CaPbSnHfO₆ [#25] by PBE -> formation energy per atom -2.37 eV per atom
SnPtTe₄ [#74] by PET-MAD-S 1.6 (machine-learned potential) -> formation energy per atom -0.28 eV per atom
TaNbC2 [P-6m2] by PET-OMAD-S (machine-learned potential) -> formation energy per atom -0.26 eV per atom
ordered In₀.₄Al₀.₄Ga₀.₂As [#5] by PBEsol -> formation energy per atom -0.31 eV per atom
Cs₃AgCl₄ [#221] by PBEsol -> formation energy per atom -1.45 eV per atom
CrTaN₂ [#8] by LDA (remark: not the ground state; doubtful: it includes the strain energy of another functional's geometry) -> formation energy per atom -1.01 eV per atom
ordered Hf₀.₅Zr₀.₅Si₀.₅Ge₀.₅O₄ [#6] by MACE-MPA-0 (machine-learned potential) -> formation energy per atom -2.85 eV per atom
TaTi₂Se₆ [#12] by r2SCAN+SOC (remark: doubtful: it includes the strain energy of another functional's geometry) -> formation energy per atom -1.18 eV per atom
InGaScAlO₆ [#146] by PBEsol -> formation energy per atom -2.56 eV per atom
ordered Zr₀.₅Ti₀.₅S₂ [#11] by PBEsol -> formation energy per atom -1.43 eV per atom
Li₂Mo₆P₃Cl₃ [#6] by PET-MAD-S 1.6+D3(BJ) (machine-learned potential) -> formation energy per atom -0.53 eV per atom
Cs3KLi2La2Cl12 [P-4m2] by optB88-vdW (remark: doubtful: it includes the strain energy of another functional's geometry) -> formation energy per atom -2.62 eV per atom